DFT results

Crystal	Space group	System	Method	Theoretical electronic band gap [eV]
Y₂Pt₂Sn	#71	-	r2SCAN	0.00
PbZn₄Te₃Se₂	#12	-	PBEsol+D3(BJ)	0.00
Ti₄C₂SnP	#187	-	optB88-vdW	0.00
Sr₃Ca₃SnS₈	#166	uniaxial ε_[11-20] = +3%, ε⊥ = 0	r2SCAN+D3(BJ)-ATM	1.46
Ba₂ScAsS₅O	#107	-	HSE06	0.00
GaAl2As3	C2221	on the lattice of GaAl2P3	DD-r2SCANH+SOC	2.02
MgLaAgP2	P3m1	-	PBEsol	0.70
Sn6SiO8	F-43m	at 2.5 GPa	r2SCAN+rVV10	1.43